Neutral antisite Nb on the Ta sublattice (site 5 of 5) in Ta5NbN6 in Pm (24-atom cell, from the pure elements) was studied in r²SCAN, where its defect formation energy equals 0.02 eV.
Within DFT-LDA, a neutral Cs vacancy in Cs2CdPbF6 in Fm-3m (40-atom cell, from the pure elements) is found to have a defect formation energy of 4.65 eV.